When V2NbTa3N6 (P3) is calculated with PBE, the formation energy per atom is -1.09 eV/atom.
When I at the Br position in a sheet of Ge2PBr (1 in every 8 substituted) is calculated with r²SCAN (remark: doubtful), the VBM depth below vacuum is 5.45 eV.
We ran PBE on the δ-tungsten mononitride (11-20) surface (P-6m2) (7.2 Å thick) and found that its mean density of states in a window of roughly ±0.2 eV centred on EF is 0.643 states/eV per atom.
When Heusler MnNi2Sb (Fm-3m) is calculated with LDA, the mean density of states in a window of roughly ±0.4 eV centred on EF is 0.630 states/eV per atom, the spin polarization ratio near the Fermi energy is -12.73 % and the largest atomic spin magnetic moment is 3.449 μB.
When W3Ti2CN4 (P3m1) is calculated with optB88-vdW, the mean density of states in a window of roughly ±0.4 eV centred on EF is 0.374 states/eV per atom.
We ran PBE+D3(BJ) on a neutral vacancy on the Ti sublattice in ZrTiS4 (P3m1) (24-site supercell) (remark: doubtful: the moment doesn't fit the electron count, so bands are partly filled on this k-mesh) and found that its net magnetic moment of the simulation cell (spin only) is 0.556 μB and its largest atomic spin magnetic moment is 0.072 μB.
We ran PBEsol on a neutral Pt vacancy in Pt2Al3 (P-3m1) (30-atom cell) and found that its mean density of states in a window of roughly ±0.4 eV centred on EF is 0.226 states/eV per atom.
When an ultrathin sheet of Sn4Te3S3Se2 is calculated with HSE06 (remark: doubtful: this k-mesh is coarse for a metal), the vacuum work function is 5.22 eV.
When the Al2GaN3 (010) surface (Imm2) (18.7 Å thick) is calculated with HSE06@PBE, the VBM depth below vacuum is 6.60 eV.
We ran r²SCAN on InSn (P4/mmm) and found that its mean density of states in a window of roughly ±0.4 eV centred on EF is 0.496 states/eV per atom.
When the WPSb (010) surface (Cmc21) (18.1 Å thick) is calculated with PBEsol, the average distance from each atom to its closest neighbor is 2.470 angstrom, the height difference between the highest and lowest nuclei in the film is 17.52 angstrom and the shortest interatomic contact is 2.361 angstrom.
We ran PBEsol on the TiZrSi2 (100) surface (Pmn21) (7.5 Å thick) and found that its vacuum work function is 3.79 eV.